Computed values

When a neutral silver-site vacancy (site 1 of 2) in Ag<sub>3</sub>GaAl<sub>2</sub> (space group Pmmn) (24-atom host supercell) is calculated with r2SCAN, the mean outward shift of the defect site's first shell of neighbours is -0.057 Å and the largest shift of a host atom is 0.118 Å.
When a neutral silicon-site vacancy (9-fold site) in Ti<sub>3</sub>Ni<sub>4</sub>Si<sub>4</sub> (space group C2/m) (33-atom host supercell) is calculated with r2SCAN, the mean outward shift of the defect site's first shell of neighbours is -0.005 Å and the largest shift of a host atom is 0.126 Å.
When neutral antisite tungsten on the rhodium sublattice in WRhCo<sub>2</sub> (space group Amm2) (32-atom host supercell) is calculated with PBEsol, the mean outward shift of the defect site's first shell of neighbours is 0.012 Å and the largest shift of a host atom is 0.029 Å.
We ran r2SCAN on a neutral N vacancy (site 1 of 7) in Zr4Mo4CN7 (space group Pm) (32-atom cell) and found that its mean outward shift of the defect site's first shell of neighbours is 0.070 Å and its largest shift of a host atom is 0.206 Å.